{"compound": "W2SO5", "space_group": "No. 99", "method": "PET-OMAD-S (machine-learned potential)", "bulk modulus [GPa]": 50}
{"compound": "ZnCuAl4O8", "space_group": "No. 216", "method": "MACE-MPA-0 (machine-learned potential)", "bulk modulus [GPa]": 183}
{"compound": "Co2CuAl3", "space_group": "No. 123", "method": "r²SCAN", "bulk modulus [GPa]": 173}
{"compound": "InGa4As3Sb2", "space_group": "No. 160", "method": "PET-OMAD-S (machine-learned potential)", "bulk modulus [GPa]": 54}
{"compound": "Al3AsP2", "space_group": "Cc", "method": "MACE-MPA-0 (machine-learned potential)", "bulk modulus [GPa]": 94}
{"compound": "TaAu2Cu", "space_group": "No. 123", "method": "PBEsol", "bulk modulus [GPa]": 191}
{"compound": "Mn4FeNi15", "space_group": "No. 123", "method": "MEAM (force field)", "bulk modulus [GPa]": 178}
{"compound": "Hf2STe3", "space_group": "P-3m1", "method": "r²SCAN+D3(BJ)", "bulk modulus [GPa]": 27}
{"compound": "TiMo5PtAl", "space_group": "No. 25", "method": "MACE-MPA-0 (machine-learned potential)", "bulk modulus [GPa]": 232}
{"compound": "Y5Sc3P8", "space_group": "No. 166", "method": "r²SCAN", "bulk modulus [GPa]": 93}
{"compound": "Au4In4Te7Se", "space_group": "No. 8", "method": "MACE-MPA-0+D3(BJ) (machine-learned potential)", "bulk modulus [GPa]": 29}
{"compound": "Cu2HfSe3", "space_group": "C2/m", "method": "MACE-MPA-0 (machine-learned potential)", "bulk modulus [GPa]": 42}
{"compound": "Ta3WMn2", "space_group": "No. 123", "method": "PBEsol", "bulk modulus [GPa]": 257}
{"compound": "YTiIr2Al", "space_group": "I-4m2", "method": "MACE-MPA-0 (machine-learned potential)", "bulk modulus [GPa]": 137}
{"compound": "Mg4CuIn", "space_group": "No. 15", "method": "PBEsol", "bulk modulus [GPa]": 46}
{"compound": "MgCd2Zn2Se5", "space_group": "No. 160", "method": "PBEsol", "bulk modulus [GPa]": 55}
{"compound": "Y2ScIrGa3SnGe", "space_group": "No. 6", "method": "PBEsol", "bulk modulus [GPa]": 96}
{"compound": "Ru2Rh3Co5", "space_group": "No. 156", "method": "PET-OMat-S (machine-learned potential)", "bulk modulus [GPa]": 199}
{"compound": "Cs2GeCl5Br", "space_group": "No. 107", "method": "MACE-MPA-0 (machine-learned potential)", "bulk modulus [GPa]": 6}
{"compound": "Zr6CO2", "space_group": "P-31m", "method": "SevenNet-0 (machine-learned potential)", "bulk modulus [GPa]": 144}
{"compound": "LaAg4Al2", "space_group": "No. 139", "method": "PBEsol", "bulk modulus [GPa]": 98}
{"compound": "RuNiPt4", "space_group": "No. 38", "method": "SevenNet-0 (machine-learned potential)", "bulk modulus [GPa]": 234}
{"compound": "Ba3SrCu2As2O2", "space_group": "No. 6", "method": "HSE06", "bulk modulus [GPa]": 52}
{"compound": "Nb3Hg2", "space_group": "No. 139", "method": "PBEsol", "bulk modulus [GPa]": 136}
{"compound": "Pd2GeSi", "space_group": "No. 99", "method": "PBEsol", "bulk modulus [GPa]": 158}
{"compound": "Sr2Ni3", "space_group": "No. 71", "method": "PBEsol", "bulk modulus [GPa]": 60}
{"compound": "RbMgCrF6", "space_group": "P312", "method": "PBEsol", "bulk modulus [GPa]": 38}
{"compound": "Ni2VP3", "space_group": "Pmc21", "method": "MACE-MPA-0 (machine-learned potential)", "bulk modulus [GPa]": 152}
{"compound": "La3Y2Au3", "space_group": "Immm", "method": "PET-OMAD-S (machine-learned potential)", "bulk modulus [GPa]": 58}
{"compound": "Y5Bi4S", "space_group": "No. 87", "method": "PET-OMat-S (machine-learned potential)", "bulk modulus [GPa]": 57}
{"compound": "thortveitite-type Sc2Si2O7", "method": "PBEsol", "bulk modulus [GPa]": 167}
{"compound": "Mo2AsP2", "space_group": "No. 8", "method": "PET-MAD-S 1.6 (machine-learned potential)", "bulk modulus [GPa]": 159}